DFT results

non-crystalline SiO₂ with 4.1 surface OH groups per square nanometer, reaction [C2H3O2]* + RuCp2 → C5H5* + [C2H3O2]Ru(C5H5) (RuCp2 = bis(cyclopentadienyl)ruthenium) at a full inhibitor layer of acetic acid (bound by AcOH + OH* → C2H3O2* + H2O; 3.4 per nm²), 1.45 nm² periodic slab, gas held at 10 Pa by transition-state theory on ωB97M-V//r2SCAN+rVV10 (remark: not checked against measurements; from a constrained structure, not a true saddle; one patch of a glass that a learned potential made; the separated products may be too high; the slab has a lower form; with estimated vibrations) -> log10(net TOF / s⁻¹) at 150 °C, without competing reactions -41.1, log10(net TOF / s⁻¹) at 250 °C, without competing reactions -33.4, log10(net TOF / s⁻¹) at 350 °C, without competing reactions -28.1
Y3SnC (Pm-3m), r2SCAN structure by r2SCAN+SOC + Boltzmann transport with a constant mean free path (remark: the same calculation in r2SCAN missed its lab check) -> 295 K ordinary Hall coeff. (low field, − for electrons, + for holes) -6.97 ×10⁻¹⁰ m³/C
polar orthorhombic (Pca21) Hf0.5Zr0.5O2 with La on 6.25% of the cation sites and compensating vacancies on 1.56% of the O sites, (111) film at -1% biaxial strain, one quasi-random Hf15Zr15La2O63 cell, lowest unconstrained path found for polarization reversal in 32 formula units by HSE06 on r2SCAN+rVV10 geometries (remark: not checked against measurements) -> ferroelectric switching barrier 48.5 meV per formula unit
non-crystalline HfO₂ with 6.7 surface OH groups per square nanometer, (cyclopentadienyl)tris(dimethylamido)hafnium adsorbed on a full inhibitor layer of butyltrihydroxysilane (bound by Si(nBu)(OH)3 + OH* → SiC4H11O3* + H2O; 4.2 per nm²), 1.19 nm² periodic slab, gas held at 10 Pa by transition-state theory on r2SCAN+rVV10 (remark: not checked against measurements; one patch of a glass that a learned potential made; the reference layer relaxed to a lower form; with estimated vibrations) -> lg θ_eq for molecular adsorption at 250 °C, with no reactions considered -8.5
amorphous Al₂O₃ capped with amorphous HfO₂, Al atom (bonded to 3 O at 1.81 to 1.84 Å and 1 Hf at 2.90 Å; 1.6 Å from the defect's centre; 1.2 Å into the amorphous Al2O3 from the interface) at an O vacancy (charge 0; 0.5 Å into the amorphous Al2O3 from the interface) in a stack by PBEsol ΔSCF on HSE06 geometries (remark: atoms' shifts narrowly missed their lab check; one small model of the interface; the frozen core made Al's shifts 12% off in test molecules) -> Al 2p core-electron binding energy shift (ΔCEBE), zeroed at the interior average of the amorphous Al₂O₃ film without the defect -1.29 eV, Al 2p initial-state shift with respect to the average binding energy in the interior of the amorphous Al₂O₃ without the defect -0.59 eV, final-state contribution to the Al 2p core-level shift relative to the mean line inside defect-free amorphous Al₂O₃ -0.70 eV
(0001) twin grain boundary in WC-structured TaN by PBEsol+SOC + Landauer transport (remark: the same calculation in r2SCAN missed its lab check on pure metals' clean boundaries; sensitive to the cell, as the crystal has few channels; may not be converged) -> resistance–area product (RA) 144 fΩ m², mean electron reflection probability 66.5 %, specific Landauer conductance (per unit area) 0.004620 ×10¹⁵ S/m²
H-substituted β-Ga₂O₃ (C2/m, H on O sites, H/(H+O) = 2.78 at.%, 1.6×10²¹ cm⁻³), neutral dopants periodically arranged on C_s sites adjoining 3 Ga (including 1 tetrahedral), undoped lattice constants from r2SCAN, SOC omitted by TASK on r2SCAN geometries (remark: not checked against measurements; another form is close in energy, and other methods may prefer it) -> ratio of free-electron concentration to dopant concentration 1
clean Cu(111) surface, Ru atom (bonded to 7 C) of intact adsorbed tricarbonyl(1,3-cyclohexadiene)ruthenium, θ = 1.14 nm⁻² by r2SCAN ΔSCF on r2SCAN+rVV10 geometries (remark: its lab check passed, but had no case like this; its calibration, in a metal, may not carry over; at best metastable, as a reacted form is lower; less sure for a transition metal in a compound) -> Ru 3d5/2 core-level binding energy (CLBE, Fermi-level reference, aligned to one measured peak) 281.07 eV
AlH(N(CH3)2)2 adsorbed on Al-terminated θ-CuAl2(001) by optB88-vdW//rev-vdW-DF2 (remark: the same calculation in rev-vdW-DF2 missed its lab check on binding energies) -> ΔG of adsorption at 200 °C and a pressure of 10 Pa, harmonic adsorbate model -1.16 eV, ΔG of adsorption at 300 °C and a pressure of 10 Pa, harmonic adsorbate model -0.84 eV, ΔG of adsorption at 400 °C and a pressure of 10 Pa, harmonic adsorbate model -0.53 eV
non-crystalline InGaZnO₄, Zn atom (with a share of the trapped electrons; neighbours O at 1.96, 1.97 and 1.97 Å; nearest metal In at 2.73 Å; 2.45 Å from the defect) at interstitial H (charge -1; as a hydroxyl; nearest metals Zn at 2.4 Å, Zn at 2.6 Å, In at 2.8 Å, In at 2.8 Å and In at 2.9 Å) by HSE06 ΔSCF on r2SCAN geometries (remark: not checked against measurements; a learned potential made the glass; it may ionize in a larger cell; metals trap two of the electrons, and in HSE06 such forms are almost never as stable as charge +1; without the cell's charged background, about 0.2 eV higher per unit of positive charge) -> Zn 2p XPS binding energy shift vs. the mean over Zn atoms in the defect-free film -0.84 eV
aqueous cleavage of the B-N bond of B(OH)2-NHB(NH2)2 (a cluster model of boron nitride) by H3PO4, 3 additional explicit water molecules, 1 M etchant, associative mechanism by LC-ωPBE-D3(BJ)/SMD//B3LYP-D4 (remark: this method missed its lab check; the change with temperature is unreliable) -> log₁₀(k_TST/s⁻¹) per bond (80 °C, [etchant] = 1 M) 5.2, log₁₀(k_TST/s⁻¹) per bond (160 °C, [etchant] = 1 M) 4.5
clean Ru(0001) surface, reaction [C3H7O]* + HfCp(NMe2)3 → NMe2* + [C3H7O]Hf(C5H5)(NMe2)2 (HfCp(NMe2)3 = (cyclopentadienyl)tris(dimethylamido)hafnium) at a full inhibitor layer of isopropanol (bound by iPrOH → C3H7O* + ½ H2; 3.8 per nm²), 1.57 nm² periodic slab, gas held at 10 Pa by transition-state theory on optB88-vdW//r2SCAN+rVV10 (remark: not checked against measurements; an unconfirmed saddle; with estimated vibrations) -> log10 k_fwd (k_fwd in s⁻¹, adsorbed reactant) at 250 °C -6.5